Simulation summary

Sb₆Y₅Zr(010) slab in C2/m, 12.8 Å slab; DFT (r2SCAN); mean distance to the closest neighbouring atom: 3.003 Å; film thickness measured between the outermost atomic centers: 11.07 Å; shortest interatomic contact: 2.938 Å
Cu₅Ni(100) slab in C2/m, 15.0 Å slab; DFT (r2SCAN); mean distance to the closest neighbouring atom: 2.471 Å; film thickness measured between the outermost atomic centers: 13.70 Å; shortest interatomic contact: 2.427 Å
Au₃Ni₄(001) slab in I4/mmm, 12.1 Å slab; DFT (r2SCAN); mean distance to the closest neighbouring atom: 2.519 Å; film thickness measured between the outermost atomic centers: 10.04 Å; shortest interatomic contact: 2.403 Å
CoFeMnNi(100) slab in I4̄m2, 3.5 Å slab; DFT-PBEsol; mean distance to the closest neighbouring atom: 2.387 Å; film thickness measured between the outermost atomic centers: 2.382 Å; shortest interatomic contact: 2.331 Å
NaO₃(100) slab in Imm2, 9.3 Å slab; DFT (r2SCAN); mean distance to the closest neighbouring atom: 1.597 Å; film thickness measured between the outermost atomic centers: 8.014 Å; shortest interatomic contact: 1.328 Å
MnRuCoSi in F-43m, (110) surface, 4.0 Å film; DFT-PBEsol; mean distance to the closest neighbouring atom: 2.395 Å; film thickness measured between the outermost atomic centers: 2.252 Å; shortest interatomic contact: 2.382 Å
AlMg₄Sc₅(110) slab in P4/mmm, 5.0 Å slab; DFT (r2SCAN); mean distance to the closest neighbouring atom: 2.993 Å; film thickness measured between the outermost atomic centers: 3.522 Å; shortest interatomic contact: 2.953 Å
Co₂Ni₅Pt₂(001) slab in C2/m, 10.8 Å slab; DFT (r2SCAN); mean distance to the closest neighbouring atom: 2.450 Å; film thickness measured between the outermost atomic centers: 9.020 Å; shortest interatomic contact: 2.408 Å